Calculated properties

Task: estimate the DFT-LDA result for a sheet of Bi3SbSe6 (remark: doubtful).
Answer: hole conductivity effective mass (directional harmonic mean) 0.726 m_0

Task: estimate the DFT (PBEsol) result for Sr2HfTiO6 in Pmm2 (-3% biaxial strain in the (001) plane) (remark: doubtful).
Answer: hole conductivity effective mass (directional harmonic mean) 1.379 m_0